Crystal	Symmetry	Case	Theory	Remark	Result
Si (silicon)	-	(As_Si + As_Si) complex, lowest-energy structure taken separately for each charge	DFT (r2SCAN)	the pair may not be bound	relaxation volume (charge +1, Fermi level at the valence band top) 6.3 Å³; relaxation volume (charge +1, Fermi level at the conduction band bottom) 3.5 Å³; slope of the formation energy with tensile biaxial strain in the (001) plane (charge +1, Fermi level at the valence band top) -48 meV/%; slope of the formation energy with tensile strain under uniaxial stress along [110] (charge +1, Fermi level at the valence band top, minimum over orientations) -54 meV/%; slope of the formation energy with tensile strain under uniaxial stress along [110] (charge +1, Fermi level at the valence band top, maximum over orientations) 9 meV/%
monoclinic hafnia	-	Ba_Hf, lowest-energy structure taken separately for each charge	DD-r2SCAN	not checked against measurements	relaxation volume (charge -2, Fermi level at the valence band top) 19.8 Å³; relaxation volume (charge -2, Fermi level at the conduction band bottom) 17.3 Å³; slope of the formation energy with tensile biaxial strain in the (001) plane (charge -2, Fermi level at the valence band top) -450 meV/%; slope of the formation energy with tensile strain under uniaxial stress along [100] (charge -2, Fermi level at the valence band top) -199 meV/%
Ti₂N (dititanium nitride)	P4₂/mnm	Cᵢ, most stable site, C takes a site of N and pushes that atom out, C next to 6 Ti, host N displaced off the lattice sites	DFT (r2SCAN)	rough, from a coarse k-mesh	relaxation volume 4.3 Å³
anatase titania	I4₁/amd	(V_O + Al_Ti) complex, lowest-energy structure taken separately for each charge	DD-r2SCAN	not checked against measurements	relaxation volume (charge +1, Fermi level at the valence band top) 3.6 Å³; relaxation volume (charge +1, Fermi level at the conduction band bottom) 3.3 Å³; slope of the formation energy with tensile biaxial strain in the (001) plane (charge +1, Fermi level at the valence band top) 12 meV/%; slope of the formation energy with tensile strain under uniaxial stress along [100] (charge +1, Fermi level at the valence band top, minimum over orientations) -66 meV/%; slope of the formation energy with tensile strain under uniaxial stress along [100] (charge +1, Fermi level at the valence band top, maximum over orientations) 76 meV/%
Pt	Fm-3m	Fe on Pt's site	DFT (PBEsol)	this method missed its lab check	relaxation volume -2.6 Å³; slope of the formation energy with tensile biaxial strain in the (111) plane 37 meV/%; slope of the formation energy with tensile strain under uniaxial stress along [100] 8 meV/%
Ru (ruthenium metal)	-	Si_Ru	RPBE	the same calculation in PBEsol missed its lab check	relaxation volume -1.0 Å³; slope of the formation energy with tensile biaxial strain in the (001) plane 44 meV/%; slope of the formation energy with tensile strain under uniaxial stress along [100] 16 meV/%
fluorite-type cobalt disilicide	Fm-3m	Pd_Co	DFT (r2SCAN)	not checked against measurements	relaxation volume 8.3 Å³; slope of the formation energy with tensile biaxial strain in the (001) plane -82 meV/%; slope of the formation energy with tensile strain under uniaxial stress along [100] -26 meV/%
MgO (magnesia)	-	V_O, lowest-energy structure taken separately for each charge	hybrid DFT (HSE06)	not checked against measurements	relaxation volume (charge +2, Fermi level at the valence band top) 6.2 Å³; relaxation volume (charge +2, Fermi level at the conduction band bottom) 26.8 Å³; slope of the formation energy with tensile biaxial strain in the (001) plane (charge +2, Fermi level at the valence band top) -87 meV/%; slope of the formation energy with tensile strain under uniaxial stress along [110] (charge +2, Fermi level at the valence band top) -42 meV/%
α-aluminum oxide	R-3c	Nᵢ, lowest-energy structure taken separately for each charge	DFT (r2SCAN)	the same atoms are lower as another defect; a doubtful state; not checked against measurements	relaxation volume (charge -3, Fermi level at the valence band top) 18.4 Å³; relaxation volume (charge -3, Fermi level at the conduction band bottom) -5.5 Å³; slope of the formation energy with tensile biaxial strain in the (001) plane (charge -3, Fermi level at the valence band top) -769 meV/%; slope of the formation energy with tensile strain under uniaxial stress along [100] (charge -3, Fermi level at the valence band top, minimum over orientations) -296 meV/%; slope of the formation energy with tensile strain under uniaxial stress along [100] (charge -3, Fermi level at the valence band top, maximum over orientations) -241 meV/%
AlN (aluminum nitride)	-	(Ge_Al + C_N) complex, lowest-energy structure taken separately for each charge	DD-r2SCAN	not checked against measurements	relaxation volume (charge -2, Fermi level at the valence band top) 12.3 Å³; relaxation volume (charge -2, Fermi level at the conduction band bottom) -1.7 Å³; slope of the formation energy with tensile biaxial strain in the (001) plane (charge -2, Fermi level at the valence band top) -356 meV/%; slope of the formation energy with tensile strain under uniaxial stress along [100] (charge -2, Fermi level at the valence band top, minimum over orientations) -140 meV/%; slope of the formation energy with tensile strain under uniaxial stress along [100] (charge -2, Fermi level at the valence band top, maximum over orientations) -120 meV/%
Ge (germanium)	-	Mn_Ge, lowest-energy structure taken separately for each charge	DFT (r2SCAN)	-	relaxation volume (charge 0) 2.5 Å³; slope of the formation energy with tensile biaxial strain in the (001) plane (charge 0, minimum over orientations) -50 meV/%; slope of the formation energy with tensile biaxial strain in the (001) plane (charge 0, maximum over orientations) 3 meV/%; slope of the formation energy with tensile strain under uniaxial stress along [110] (charge 0, minimum over orientations) -24 meV/%; slope of the formation energy with tensile strain under uniaxial stress along [110] (charge 0, maximum over orientations) 1 meV/%
W	Im-3m	In on W's site next to a vacancy of W, in the lowest form on its migration path	DFT (PBEsol)	this method missed its lab check	relaxation volume -2.3 Å³